DFT results

| formula | space group | case | functional | C_Q(⁶⁹Ga) [MHz] | Voronoi atomic spin population ρ [electrons] |
|---|---|---|---|---|---|
| wurtzite gallium(III) nitride | P6_3mc | zinc–magnesium complex (Zn_Ga–Mg_Ga), charge -1, spin 1/2, about C1 symmetry, nucleus: Ga with 4 N at 1.92 to 1.96 Å, 3.64 Å from the atom with the most spin | PBEsol on HSE06 geometries | -8.04 | -0.001 |